Simulation summary

When Au₆Ag₅Sn (space group #12) is calculated with HSE, the density of states N(E) averaged over approximately EF ± 0.4 eV is 0.239 states/eV per atom. When D019 Fe₃Sn is calculated with SCAN+rVV10, the density of states N(E) averaged over approximately EF ± 0.4 eV is 0.578 states/eV per atom, the spin polarization near EF is -32.17 % and the largest on-site spin moment is 2.716 Bohr magnetons. In the lab, Fe3Sn (P63/mmc) shows an ordered moment of 2.27 μB (D0_19, for Fe, 77 K). We ran HSE on Ir2NiRu5Cu4 (space group Cm) and found that its density of states N(E) averaged over approximately EF ± 0.4 eV is 0.684 states/eV per atom and its enthalpy of mixing ΔH_mix from the P-3m1 end members IrNi₃Cu₂ and IrRu₃Cu₂ is 65.70 meV per atom. When Co5Si3 (space group P63/mcm) is calculated with GGA-PBEsol, the density of states N(E) averaged over approximately EF ± 0.4 eV is 0.970 states/eV per atom, the spin polarization near EF is -42.89 % and the largest on-site spin moment is 0.753 Bohr magnetons. When MnIr8 (space group I4/mmm) is calculated with GGA-PBEsol, the density of states N(E) averaged over approximately EF ± 0.4 eV is 0.873 states/eV per atom, the spin polarization near EF is 5.34 % and the largest on-site spin moment is 2.051 Bohr magnetons. We ran GGA-PBEsol on Cl incorporated on the O sublattice (Cl_O) (next to 2 Cu) in distrontium cuprate (space group #71) (1 out of 15) and found that its density of states N(E) averaged over approximately EF ± 0.4 eV is 0.157 states/eV per atom. When a neutral Y-on-Pd antisite (next to 8 Pd and 4 Y) in LaYPd6 (space group P4/mmm) (32-atom cell) is calculated with GGA-PBEsol, the density of states N(E) averaged over approximately EF ± 0.4 eV is 0.230 states/eV per atom. We ran r2SCAN+SOC on a neutral Al-on-Ga antisite defect (Al_Ga) in Sr₅Ga₂Al₃Sn (space group #187) (33-atom supercell) and found that its density of states N(E) averaged over approximately EF ± 0.4 eV is 0.332 states/eV per atom. We ran r²SCAN on Ga incorporated on the Si sublattice (Ga_Si) (site 5 of 6) in SnSi₆C₂Ge₅ (space group #160) (1 out of 18) and found that its density of states N(E) averaged over approximately EF ± 0.4 eV is 0.087 states/eV per atom. We ran GGA-PBEsol on Cu incorporated on the Pd sublattice (Cu_Pd) in A15 Ti₃Pd (1 out of 8) and found that its density of states N(E) averaged over approximately EF ± 0.4 eV is 1.294 states/eV per atom. When Cr substituting for Ni (site 1 of 2) in La4Ni3O8 (space group I4/mmm) (1 in 6) is calculated with BEEF-vdW, the density of states N(E) averaged over approximately EF ± 0.4 eV is 0.182 states/eV per atom, the spin polarization near EF is -7.13 % and the total spin magnetic moment of the cell is 6.65 Bohr magnetons. When Ni substituting for Pt (site 1 of 2) in Pt3Al (space group I4/mcm) (1 in 24) is calculated with GGA-PBEsol, the density of states N(E) averaged over approximately EF ± 0.4 eV is 0.571 states/eV per atom. We ran GGA-PBEsol on Si incorporated on the Ga sublattice (Si_Ga) in V₂Ni₉Ga (space group #123) (1 out of 4) and found that its density of states N(E) averaged over approximately EF ± 0.4 eV is 1.032 states/eV per atom, its spin polarization near EF is 9.90 % and its largest on-site spin moment is 0.209 Bohr magnetons. We ran HSE on neutral H in an interstitial position (Hᵢ) in Ba₆GaSb₂ (space group #157) (27-atom supercell) and found that its density of states N(E) averaged over approximately EF ± 0.4 eV is 0.648 states/eV per atom. We ran GGA-PBEsol on D019 Co₃Pt (space group #194) and found that its density of states N(E) averaged over approximately EF ± 0.4 eV is 0.838 states/eV per atom, its spin polarization near EF is -50.61 % and its largest on-site spin moment is 1.797 Bohr magnetons. We ran r²SCAN on Co₆AlAgCu₆ (space group #6) and found that its density of states N(E) averaged over approximately EF ± 0.4 eV is 0.537 states/eV per atom, its spin polarization near EF is -53.09 % and its largest on-site spin moment is 1.993 Bohr magnetons.